Formula & Space group & System & Method & Result \\
\hline
MgAlH$_{5}$ & C222$_{1}$ & magnesium-site lithium (LiMg) & the study of a defect (r2SCAN, against HSE06's band edges) & mid-gap defect formation energy in the most favourable chemical-potential limit 1.35 eV \\
Mg4PCl5 & C2/m & Cl vacancy & the study of a defect (r2SCAN+rVV10, against HSE06's band edges) & mid-gap defect formation energy in the most favourable chemical-potential limit 1.03 eV \\
TaVO5 & Pnma & interstitial H & the study of a defect (r2SCAN+rVV10, against HSE06's band edges, with one trapped carrier's self-interaction removed) & mid-gap defect formation energy in the most favourable chemical-potential limit -0.45 eV \\
Ca$_{2}$BiI & R-3m & calcium-site sodium (NaCa) & the study of a defect (r2SCAN+rVV10, against HSE06's band edges) & mid-gap defect formation energy in the most favourable chemical-potential limit 0.35 eV \\
CsNiCl3-type cesium cadmium bromide & - & bromine-site selenium (SeBr) & the study of a defect (r2SCAN+rVV10, against HSE06's band edges) & mid-gap defect formation energy in the most favourable chemical-potential limit 1.05 eV; acceptor PL peak energy 1.55 eV; defect capture barrier E$_{b}$ (classical) 0.70 eV \\
LiB2PS2 & I-4m2 & Be on B's site & the study of a defect (r2SCAN+rVV10, against HSE06's band edges) & mid-gap defect formation energy in the most favourable chemical-potential limit 0.80 eV \\
LuCu3S3 & R-3 & interstitial H & the study of a defect (r2SCAN, against HSE06's band edges) & mid-gap defect formation energy in the most favourable chemical-potential limit 2.19 eV \\
Li$_{3}$AgTe$_{2}$ & Ibam & interstitial hydrogen (H$_\text{i}$) & the study of a defect (r2SCAN, against HSE06's band edges) & mid-gap defect formation energy in the most favourable chemical-potential limit 2.11 eV; E$_{f}$(H_i⁺, E$_{F}$ = E$_{VBM}$) 1.08 eV \\